DFT results

- rhombohedral AuAgSn in #160: LDA (VWN) (remark: doubtful) avg. Fermi velocity v_F 9.081 10⁵ m/s
- Ta2WMoP4 in Pmm2, -1% uniaxial strain along [100]: r2SCAN a-axis lattice constant 3.241 angstrom, b lattice parameter 6.520 angstrom, c-axis lattice parameter 5.689 angstrom, mass density 10.58 g/cm3, mean nearest-neighbour distance 2.475 angstrom, shortest center-to-vertex distance in the Mo coordination polyhedron 2.462 angstrom
- orthorhombic Sr2Ca2As2O in #35, +1% biaxial strain in the (100) plane: PBEsol calculated E_g (direct) 1.256 eV
- orthorhombic YScIn2N4 in #65: PBEsol a-axis lattice constant 6.577 angstrom, b lattice parameter 9.343 angstrom, c-axis lattice parameter 3.288 angstrom, mass density 6.895 g/cm3, mean nearest-neighbour distance 2.301 angstrom
- orthorhombic Mn2PtNi5 in #47, +2% uniaxial strain along [100]: PBEsol atomic volume 11.5 A^3/atom
- tetragonal Hf2ZrSnO8 in #115: PBEsol conduction-band effective mass 0.45 mₑ
- tetragonal NbZrCrN3 in #107: PBE a-axis lattice constant 3.142 angstrom, c-axis lattice parameter 13.20 angstrom, mass density 7.091 g/cm3, mean nearest-neighbour distance 2.090 angstrom, shortest center-to-vertex distance in the Zr coordination polyhedron 2.117 angstrom, distance from Zr to its farthest first-shell neighbor 2.326 angstrom
- monoclinic ordered MoS1.5Se0.5 in #11: HSE06 (remark: doubtful: it includes the strain energy of another functional's geometry) energy relative to the Pmm2 ordering -1.437 meV atom⁻¹
- cubic SrTiO3 in Pm-3m, +1.6% uniaxial strain along [111], other dimensions held: rigid-ion Morse (force field) elastic strain energy 3.159 meV atom⁻¹, uniaxial stress (tension positive) 5.171 GPa
- tetragonal ZrVC2 in #123, +3% biaxial strain in the (001) plane, other dimensions held: PBEsol density of states at the Fermi energy 0.507 states/eV per atom, avg. Fermi velocity v_F 3.865 10⁵ m/s, elastic strain energy 35.11 meV atom⁻¹, ⟨σ_∥⟩ (tension positive) 16.40 GPa
- bismuth trisulfide, two-dimensional (2D) nanosheet: SCAN formation energy -0.31 eV atom⁻¹
- tetragonal ordered Sc0.4In0.2Al0.4N in #139, +2% uniaxial strain along [001], other dimensions held: PBEsol (remark: doubtful) hole effective mass (harmonic mean over directions) 0.317 mₑ